Simulation summary

Compound & Case & Theory & Remark & Result \\
\hline
reaction Mo(N(CH3)2)4* → Mo(CH3NCH2)(N(CH3)2)3* + H* on Si-terminated tetragonal MoSi2(112) precovered with 15.7 Si per nm² & 1.65 nm² cell & RPBE//rev-vdW-DF2 & the surface itself rearranges; the layer rearranges into a lower form than its reference; an adsorbed state may be short-lived; the barrier may be too high, as the path starts above the reactants' lowest state; the search may have missed a lower arrangement of the layer; the layer is metastable & activation barrier from the adsorbed reactant 1.22 eV \\
an O vacancy near the interface of amorphous SiO2 on amorphous InGaZnO4 & 6.3 Å into the amorphous InGaZnO4 from interface 2, at a site bonded to 2 In + 2 Zn & TASK & one site in one model; shallow levels aren't counted; a lower structure may be missing & stable charge with the Fermi level at the VBM of amorphous InGaZnO4 2 e; stable charge with the Fermi level at the CBM of amorphous InGaZnO4 0.00 e \\
V_O near the a-ZrO2/a-Al2O3 interface & 2.0 Å into the amorphous Al2O3 from interface 2, at a site bonded to 3 Al + 1 Zr & r2SCAN meta-GGA & one site in one model; includes a wider rearrangement of the stack; not converged with the cell's size; a lower structure may be missing; the same calculation in HSE06 missed its lab check & effective correlation energy U (charge +1) -1.06 eV \\
gas-phase reaction Mo(NEt2)6 → Mo(NHEt)(NEt2)5 + C2H4 & - & transition-state theory on ωB97M(2)//PBE0-D3(BJ) & not checked against measurements; the program warned about an electronic state; a species has a lower, rearranged form & log10 of the high-pressure rate constant in s⁻¹ (200 °C) -16.7; log10 of the high-pressure rate constant in s⁻¹ (300 °C) -11.4; log10 of the high-pressure rate constant in s⁻¹ (400 °C) -7.6 \\
ferroelectric Pca2_1 HfO2(111) film sandwiched between N-terminated WN(0001) electrodes under short-circuit conditions & 6 cation planes thick, NiAs-type WN strained to fit the film, abrupt single-domain model, polarization counted from cubic fluorite & TASK on r²SCAN+rVV10 geometries & not checked against measurements; the electrode is strained by up to 5.0%; an electrode reconstructed & out-of-plane electric field in the film (negative if it opposes the polarization) 6.1 MV/cm \\
bare C54 TiSi2(001) surface & HfCl4 adsorbed on a full inhibitor layer of aniline (bound by aniline → C6H6N* + H*; 4.5 per nm²), less one molecule per cell,, 1.57 nm² cell & transition-state theory on r²SCAN+rVV10 & not checked against measurements; the slab has a lower form; with estimated vibrations & Arrhenius activation energy of molecular desorption (250 °C) 0.65 eV; log10 of the prefactor of molecular desorption in s⁻¹ (250 °C) 17.6; log10 of the rate constant of molecular desorption in s⁻¹ (150 °C) 9.9; log10 of the rate constant of molecular desorption in s⁻¹ (250 °C) 11.4; log10 of the rate constant of molecular desorption in s⁻¹ (350 °C) 12.4 \\
CuAu-I ordered In0.5Ga0.5As & gallium–arsenic divacancy (V_Ga–V_As), In and Ga in alternate (001) planes (the real alloy is mostly random), charge 0, atom: In with 3 As at 2.58 to 2.59 Å, 3.1 Å from the defect & r²SCAN ΔSCF & such values missed their lab check, which had only other elements; one k-point can split like atoms by about 0.3 eV & initial-state part of the In 3d shift (relative to the perfect crystal) 0.66 eV \\
Al2O3 (amorphous) & reaction Al-O + H2O → Al-OH + H-O of one molecule with one Al-O bond, at one 1.79 Å bond picked as typical, with the attacked Al bonded to 4 O, and the leaving O to 3 Al at angles of 125° and 134° to the bond & PBE0-D3(BJ) on r²SCAN+rVV10 geometries & not checked against measurements; a learned potential made the glass; other bonds change too; the search is unsure in glasses with a metal & energy of the molecule beside the bond before it reacts (relative to the free gas and the empty glass) 0.10 eV \\